Computed values

[r2SCAN+rVV10] polar orthorhombic (Pca2_1) Hf₀.₅Zr₀.₅O₂, Al on 6.25% of cation sites, Sc on 6.25% of cation sites, compensating O vacancies on 3.12% of O sites, fully relaxed, one Hf₁₄Zr₁₄Al₂Sc₂O₆₂ SQS, uniform switching through the tetragonal P4_2/nmc structure (remark: this method missed its lab check; a more distorted form of the stress-free polar phase is lower; probably an upper bound; real films switch at far lower fields): forward intrinsic coercive field (maximum-slope estimate from the switching path) = 14.7 MV/cm, ideal coercive field from the steepest point of the switching energy profile, backward = 10.3 MV/cm
[PBEsol on r2SCAN geometries] additional Cu atom in F-doped silica glass (SiOF) with 7% F, charge state q = -1, electron chemical potential at midgap, average over the cells' most stable sites (remark: not checked against measurements; the glass is a bond-switching model): solution energy with respect to elemental bulk Cu = 4.61 eV, insertion energy relative to an isolated Cu atom = 0.54 eV